Simulation summary

Crystal  Space group  Method  Result
USiS  P4/nmm  r2SCAN, with faces that PET-OMat relaxed and DFT didn't  formation energy of a 5 nm particle, from slabs that a learned potential alone relaxed -1.048 eV per atom
AgTaTe3  Cmcm  r2SCAN+rVV10  calculated band gap 0.00 eV
Rb3K5Nb8N16  P-1  r2SCAN  formation energy -1.00 eV/atom
Cs2LiScBr6  P6_3mc  HSE06  calculated least direct gap 4.43 eV